GaAlN2 (space group Pmc21), Hg substituting for Ga, 1 in 8; DFT (PBE) (remark: doubtful: it includes the strain energy of another functional's geometry); substitutional energy: 5.08 eV
BiSb3Se2Te4 (space group Cm), I-for-Te substitution (site 1 of 4), 1 in every 12 substituted; PET-OMAD-S (machine-learned potential) (remark: doubtful: it includes the strain energy of another functional's geometry); substitutional energy: -0.16 eV